| formula | space group | system | theory | remark | formation energy [eV] |
|---|---|---|---|---|---|
| Cu4Zn8Sn | C2/m | neutral Zn vacancy (14-fold site), 26-atom cell, from the pure elements | r2SCAN+D3(BJ) | - | 0.53 |
| MgScNi4 | F-43m | neutral Sc-on-Mg antisite, 24-atom cell, from the pure elements | HSE06 | doubtful: it includes the strain energy of another functional's geometry | -0.57 |
| Ge₇S₃Se₄ | Cm, #8 | neutral H in an interstitial position, 42-atom simulation cell, with respect to the elemental phases | optB88-vdW | doubtful: it includes the strain energy of another functional's geometry | 1.77 |
| Li₂PbGeS₃Se | Cm, #8 | neutral antisite Ge on the Pb sublattice, 32-atom simulation cell, with respect to the elemental phases | MACE-MPA-0 (machine-learned potential) | - | 1.05 |
| SrNiSi | P4/nmm | neutral Ni interstitial, 24-atom cell, from the pure elements | GGA-PBEsol | - | 0.62 |
| BaHg₂ | Imma, #74 | neutral vacancy on the Hg sublattice, 24-atom host supercell, Ba-rich regime | r²SCAN | - | 0.20 |
| CsMg₄As₃ | P4/mmm, #123 | neutral vacancy on the As sublattice (8-fold site), 32-atom simulation cell, with respect to the elemental phases | vdW-DF-cx | doubtful | 3.83 |
| Ba₂TiTaO₆ | Fm3̄m, #225 | neutral vacancy on the Ba sublattice, 40-atom simulation cell, with respect to the elemental phases | GGA-PBEsol | - | 3.44 |
| Cu₈Sb | I4/mmm, #139 | neutral B in an interstitial position, 27-atom host supercell, Cu-rich regime | r²SCAN | - | 1.57 |
| Ga₆PAs₅ | R3, #146 | neutral vacancy on the Ga sublattice (site 3 of 4), 24-atom simulation cell, with respect to the elemental phases | r2SCAN+SOC | doubtful: it includes the strain energy of another functional's geometry | 3.85 |
| AgSeO3 | - | neutral O vacancy (3-fold site) in a sheet, 20-atom cell, from the pure elements | TM | doubtful: it includes the strain energy of another functional's geometry | -0.15 |
| HfSn₃S₆Se₂ | C2/m, #12 | neutral antisite S on the Se sublattice, 24-atom simulation cell, with respect to the elemental phases | GGA-PBEsol | - | -0.25 |
| Y₃IrAl₃SnGe | P3, #143 | neutral antisite Ge on the Al sublattice, 27-atom simulation cell, with respect to the elemental phases | MACE-MPA-0 (machine-learned potential) | - | 0.52 |
| LaNb2Al4 | I4/mmm | neutral La-on-Nb antisite, 28-atom cell, from the pure elements | r²SCAN | - | 1.13 |
| HfZnGa₆ | P4/mmm, #123 | neutral antisite Zn on the Hf sublattice, 32-atom simulation cell, with respect to the elemental phases | PET-OMat-S (machine-learned potential) | - | 1.65 |
| La2MnIr3Si4 | P-4m2 | neutral Si vacancy (site 2 of 3), 30-atom cell, from the pure elements | HSE06 | doubtful: it includes the strain energy of another functional's geometry | 2.67 |
| PbSe₃ | Pnma, #62 | neutral vacancy on the Pb sublattice, 32-atom host supercell, Pb-rich regime | PET-OMAD-S (machine-learned potential) | - | 1.58 |
| TaNbW₆ | Cmmm, #65 | neutral antisite Ta on the Nb sublattice, 32-atom simulation cell, with respect to the elemental phases | r2SCAN+D3(BJ)-ATM | - | -0.14 |
| Mg₃HfPd₄ | I4/mmm, #139 | neutral antisite Pd on the Mg sublattice (next to 4 Hf, 2 Mg and 8 Pd), 32-atom simulation cell, with respect to the elemental phases | MACE-MPA-0 (machine-learned potential) | - | 0.45 |
| 2H-silver nickelate | P6₃/mmc, #194 | neutral F in an interstitial position, 32-atom simulation cell, with respect to the elemental phases | r²SCAN | doubtful: the cells may differ in a second way, such as a distortion that only some of them made, so their differences needn't come from the stated change | 0.81 |
| NbW3Se6Te2 | Pm | neutral Te-on-Se antisite (site 3 of 6), 24-atom cell, from the pure elements | r²SCAN | doubtful: it includes the strain energy of another functional's geometry | 0.78 |
| YbCd₂Sb₂ | P3̄m1, #164 | neutral He in an interstitial position, 30-atom simulation cell, with respect to the elemental phases | r²SCAN | - | 0.40 |
| Cd₂HgZnSe₄ | P4̄m2, #115 | neutral vacancy on the Zn sublattice, 32-atom simulation cell, with respect to the elemental phases | HSE06 | doubtful: it includes the strain energy of another functional's geometry | 4.35 |
| Mg2Cd3S5 | Imm2 | neutral S vacancy (next to 3 Cd and 1 Mg), 30-atom cell, from the pure elements | HSE06 | doubtful: it includes the strain energy of another functional's geometry | 3.12 |
| Pt₄Cu₃ | R3, #146 | neutral antisite Pt on the Cu sublattice, 28-atom host supercell, Cu-rich regime | r²SCAN | - | 0.45 |
| RaMn₂O₃ | C2/m, #12 | neutral vacancy on the Mn sublattice, 36-atom simulation cell, with respect to the elemental phases | HSE06 | - | 2.25 |
| LaHCl2 | P63/mmc | neutral La vacancy, 32-atom cell, from the pure elements | LDA | doubtful: it includes the strain energy of another functional's geometry | 8.44 |
| BaZnAl3 | I4mm | neutral Al interstitial, 45-atom cell, from the pure elements | rev-vdW-DF2 | doubtful: it includes the strain energy of another functional's geometry | 1.56 |
| Ba₂NiTe₄O₁₀Cl₂ | P1̄, #2 | neutral vacancy on the O sublattice (site 1 of 5), 38-atom simulation cell, with respect to the elemental phases | HSE06 | - | 2.69 |
| W2CoPt | I4/mmm | neutral W-on-Pt antisite, 36-atom cell, from the pure elements | r2SCAN+rVV10 | - | 1.68 |
| TaWC | P3̄m1, #164 | neutral vacancy on the C sublattice (next to 6 Ta), 48-atom simulation cell, with respect to the elemental phases | GGA-PBEsol | - | 3.19 |
| HfPt₄Se₉Te | P3m1, #156 | neutral vacancy on the Pt sublattice (site 4 of 4), 45-atom simulation cell, with respect to the elemental phases | LDA | doubtful: it includes the strain energy of another functional's geometry | 3.35 |